DFT results

Formula  Case  Method  Remark  Quadrupole coupling C_Q of ⁶⁷Zn [MHz]
InGaZnO₄ (amorphous)  Zn atom (bonded to 5 O; 3.24 Å from the defect) at interstitial H (charge -1; as a hydroxyl; nearest metals Ga at 2.4 Å, Ga at 2.5 Å, Ga at 2.7 Å, In at 2.8 Å and Ga at 2.9 Å)  LAK on r²SCAN geometries  such values missed their lab check; a learned potential made the glass; it may ionize in a larger cell; metals trap two of the electrons, and in HSE06 such forms are almost never as stable as charge +1  10.9